## h-boron nitride, N vacancy defect, expt. lattice, Q = -1
r2SCAN meta-GGA results
remark: such values missed their lab check, which had only other elements
initial-state shift in B 1s core-electron binding energy (ΔCEBE) from its perfect-crystal value, for a single atom 1.1 Å from the defect center: -0.62 eV
initial-state shift in B 1s core-electron binding energy (ΔCEBE) from its perfect-crystal value, for a single atom 1.3 Å from the defect center: -0.73 eV
initial-state shift in B 1s core-electron binding energy (ΔCEBE) from its perfect-crystal value, for a single atom 1.4 Å from the defect center: -0.71 eV
initial-state shift in B 1s core-electron binding energy (ΔCEBE) from its perfect-crystal value, for a single atom 2.8 Å from the defect center: -1.01 eV
initial-state B 1s core-level binding-energy shift relative to the perfect crystal, averaged over 2 atoms 2.9 Å from the defect center: -1.41 eV
initial-state B 1s core-level binding-energy shift relative to the perfect crystal, averaged over 2 atoms 3.3 Å from the defect center: -0.65 eV